Computed values

* NaPb2IO6 (space group P21/c): G₀W₀@r2SCAN quasi-particle gap from single-shot GW 4.90 eV
* ilmenite-type zinc metatitanate (space group R-3, No. 148), (01-12) slab, against: water: band alignment (HSE06, as a correction to r2SCAN+rVV10) CBM energy above the H⁺/H₂ level at pH 7 (HSE06) 1.17 eV, E(O₂/H₂O) − EV (HSE06, pH 7) 2.38 eV, limiting driving force for water splitting at pH 7 (HSE06) 1.17 eV
* Ti2Cr3Si (space group P63/mmc), (0001) surface, slab: large: r²SCAN E_ads of OH (r2SCAN) -2.70 eV
* Cu8Sn3AsS12 (space group P1, No. 1): B3LYP magnetic moment 0.0 Bohr magnetons per atom
* Ti4AlC3 (space group P6_3/mmc, No. 194), (10-12) slab: r²SCAN specific surface energy 2.4 J/m2
* Ti2Ta4Nb5 (space group P-1): r2SCAN+rVV10 mean atomic volume 18 Å3/atom
* La3Co2Al3 (space group Cmcm, No. 63), (010) slab: r²SCAN vacuum work function 2.4 eV
* Hf2Ni6Pt (space group C2/m, No. 12): r²SCAN bulk modulus K 212 GPa
* NiIrSb6 (space group C2/m, No. 12): r2SCAN+rVV10 modulus of elasticity in shear 51 GPa, modulus of elasticity 129 GPa
* AcNiSn (space group P2_1/c, No. 14): r²SCAN mean atomic volume 26 Å3/atom
* AgInTeS (space group Cc): HSE mean atomic volume 29 Å3/atom
* ordered Rb2Se0.5S0.5 (space group P4/mmm, No. 123): HSE theoretical electronic band gap 2.8 eV
* AlTiN2 (space group R-3m), dilute Ga solute: r²SCAN Ga solution enthalpy 0.61 eV, ΔH_sol(Ga) at saturation 0.89 eV, volume change per Ga solute atom 2.5 Å3
* Nowotny phase Nb5Si3N, (20-21) slab: r²SCAN specific surface energy 2.5 J/m2
* MoCoP2 (space group P6_3/mmc, No. 194): r²SCAN modulus of elasticity in shear 131 GPa, modulus of elasticity 328 GPa
* RbLuO2 (space group R-3m), gap: HSE06, wavelength: 589, thickness: 500: r2SCAN with independent particles and HSE06's gap polarization-dependent absorption edge shift 0.05 eV, abs. coeff. (589 nm) 0.00 per μm, maximum theoretical power conversion efficiency (PCE) of a solar absorber layer 500 nm thick 0.0 %, ε∞ (IPA) 3.45, Vd 42.1